First-principles data

We ran PBEsol on tetragonal As2CoLaRu (space group No. 119) (constrained to the SrRuCoAs2 lattice) and found that its DOS within ~0.2 eV of EF is 0.531 states/eV per atom, its ħω_p (directional average) is 3.505 eV, its intraband plasma frequency ωp (E ∥ ab) is 3.179 eV, its intraband plasma frequency ωp (E ∥ c) is 4.080 eV, its orientationally averaged ρλ figure of merit is 18.10 10⁻¹⁶ Ω m² and its ρλ figure of merit for basal-plane transport is 22.84 10⁻¹⁶ Ω m².
We ran HISS on tetragonal IrW (space group No. 141) and found that its DOS within ~0.2 eV of EF is 0.573 states/eV per atom and its average Fermi velocity is 5.987 10⁵ m/s.
When orthorhombic Ni5Zr (space group No. 65) is calculated with AM05, the DOS within ~0.2 eV of EF is 0.975 states/eV per atom.
We ran PBEsol on rhombohedral CuO6Sn2Zn (space group No. 146) and found that its DOS within ~0.2 eV of EF is 0.407 states/eV per atom, its spin polarisation near the Fermi level is -99.97 % and its maximum local spin moment is 0.636 μ_B.
We ran LDA (VWN) on cubic BaO3Ru (remark: doubtful) and found that its DOS within ~0.2 eV of EF is 0.921 states/eV per atom and its maximum local spin moment is 0.375 μ_B.
We ran PBEsol on MAX-phase CGaMo2 and found that its DOS within ~0.2 eV of EF is 0.558 states/eV per atom and its total energy with respect to the R3m structure is -1.98 meV/atom.
When VWCu2 (space group Cmmm) is calculated with LDA, the DOS within ~0.2 eV of EF is 0.949 states/eV per atom and the average Fermi velocity is 3.862 10⁵ m/s.
When rhombohedral Pb2Si3 (space group No. 166) (constrained to the Sn2Si3 lattice) is calculated with r²SCAN+rVV10, the DOS within ~0.2 eV of EF is 0.059 states/eV per atom.
When hexagonal IrNiTa (space group No. 194) is calculated with HISS, the DOS within ~0.2 eV of EF is 0.180 states/eV per atom.
When rhombohedral GeORu2 (space group No. 160) is calculated with r²SCAN-L, the DOS within ~0.2 eV of EF is 0.820 states/eV per atom and the average Fermi velocity is 2.601 10⁵ m/s.
We ran r2SCAN on Sc5Te (space group P4/mmm) and found that its DOS within ~0.2 eV of EF is 1.217 states/eV per atom, its ħω_p (directional average) is 2.376 eV, its intraband plasma frequency ωp (E ∥ ab) is 2.437 eV, its intraband plasma frequency ωp (E ∥ c) is 2.249 eV, its orientationally averaged ρλ figure of merit is 18.44 10⁻¹⁶ Ω m² and its ρλ figure of merit for basal-plane transport is 16.37 10⁻¹⁶ Ω m².
We ran LDA on tetragonal Au3MoZn2 (space group No. 123) and found that its DOS within ~0.2 eV of EF is 0.434 states/eV per atom.
When ZrHf3CN3 (space group Amm2) is calculated with rSCAN, the DOS within ~0.2 eV of EF is 0.253 states/eV per atom.
When trigonal As2GaIn2N (space group No. 156) is calculated with N12, the DOS within ~0.2 eV of EF is 0.099 states/eV per atom.
We ran r2SCAN on trigonal BaBi2Cu2La (space group No. 164) and found that its DOS within ~0.2 eV of EF is 0.459 states/eV per atom.
When AgYAl (space group P63/mmc) (on the lattice of MgYAl) is calculated with WC, the DOS within ~0.2 eV of EF is 0.665 states/eV per atom.